First-principles data

We ran r2SCAN+rVV10//rev-vdW-DF2 on H loss from adsorbed NH3 to give NH2* and H* on Rh(111) after preadsorption of 1.9 C5H5 per nm² (simulation cell of 1.57 nm² in the surface plane) (remark: the same calculation in rev-vdW-DF2 missed its lab check on clean surfaces' barriers; the slab's lower magnetic state isn't used) and found that its activation barrier from the adsorbed reactant is 1.33 eV, its reverse activation barrier from the separately adsorbed products is 1.35 eV and its energy of the transition state relative to the gas-phase reactant is 0.33 eV. When Si–O bond cleavage in SiH(OH)2–OSiH3 (HSQ cluster model) by HF2⁻ in aqueous solution (with 3 extra explicit water molecules and 1 M etchant, via an associative route) is calculated with ωB97M-V/SMD//B3LYP-D4 (remark: this method missed its lab check), the Gibbs energy of the reactant complex relative to the separated reactants (25 °C) is 13.6 kJ/mol, the Gibbs energy of the first transition state relative to the separated reactants (Si-F forms, 25 °C) is 36.3 kJ/mol, the Gibbs energy of the intermediate relative to the separated reactants (adduct, 25 °C) is 27.0 kJ/mol, the Gibbs energy of the second transition state relative to the separated reactants (Si-O breaks and H transfer, 25 °C) is 32.2 kJ/mol and the Gibbs energy of the product complex relative to the separated reactants (25 °C) is 9.0 kJ/mol. When He interstitial at the (0001) I2 stacking fault in Zr (zirconium) [P63/mmc] is calculated with r²SCAN (remark: not checked against measurements), the segregation energy (on the lowest site in the fault, negative if bound) is -0.335 eV. We ran r2SCAN+rVV10 on SiCl2 on Si(100)-(2×1) with each dimer atom capped by a single Cl (not dissociated, surface concentration 0.85E14 cm-2) (remark: at best metastable, as a reacted form is lower in r2SCAN+rVV10) and found that its deformation energy of the surface is 0.00 eV, its deformation energy of the adsorbate is 0.00 eV, its interaction energy of the deformed adsorbate and surface is -0.28 eV, its nonlocal dispersion term of the adsorption energy is -0.18 eV, its zero-point energy change on adsorption is 0.01 eV and its highest harmonic wavenumber of the adsorbate is 497 cm-1. We ran r2SCAN+rVV10 on a free-standing (100) film of 8 cation layers cut from tetragonal (P42/nmc) ZrO2 (indexed on a 3.6 × 3.6 × 5.2 Å cell, with 3 H2O taken up on each face per 37 Å² cell) (remark: not checked against measurements) and found that its surface stress along the cell's 5.20 Å edge (positive if tensile) is -0.52 N/m, its surface stress perpendicular to the cell's 5.20 Å edge (positive if tensile) is 3.08 N/m and its magnitude of the shear surface stress along the cell's 5.20 Å edge is 0.51 N/m. We ran ωB97M-V//ωB97X-D3(BJ) on the gas-phase reaction HfCpCl3 + Si(OOH)(OSiH3)3 → Hf(OOSi(OSiH3)3)Cl3 + CpH (second reactant: a molecular model of a hydroperoxide; surface modeled: silica) (remark: another of the model's groups binds in the highest saddle, which may lie too low) and found that its Eckart tunneling factor at the highest transition state (100 °C) is 2.4, its Eckart tunneling factor at the highest transition state (200 °C) is 1.7, its Eckart tunneling factor at the highest transition state (300 °C) is 1.4 and its Eckart tunneling factor at the highest transition state (400 °C) is 1.3. We ran r2SCAN+rVV10 on Zn and Sn co-doped wurtzite AlN (8.33% and 8.33% of cation sites, respectively) (single-domain, fully relaxed Al40Zn4Sn4N48 supercell, one special quasi-random structure) (remark: not checked against measurements) and found that its elastic constant C11 is 373 GPa, its elastic constant C12 is 136 GPa, its elastic constant C13 is 107 GPa, its elastic constant C33 is 354 GPa and its elastic constant C44 is 107 GPa. We ran r2SCAN + Boltzmann transport with a constant relaxation time on TaRuTe4 [Pmn21] (r2SCAN structure, axes a < b < c) (remark: this method missed its lab check on Hall coefficients for a constant mean free path; without dispersion, so weakly bound layers or chains may lie too far apart; a component's sign depends on the scattering that is assumed; so anisotropic that a polycrystal's value can lie far from the mean) and found that its ordinary weak-field Hall coefficient at 295 K (negative if electron-like) (field along a) is 66.8 ×10⁻¹⁰ m³/C, its ordinary weak-field Hall coefficient at 295 K (negative if electron-like) (field along b) is 16.9 ×10⁻¹⁰ m³/C, its ordinary weak-field Hall coefficient at 295 K (negative if electron-like) (field along c) is 0.853 ×10⁻¹⁰ m³/C and its ordinary weak-field Hall coefficient at 295 K (negative if electron-like) (averaged over directions) is 28.2 ×10⁻¹⁰ m³/C.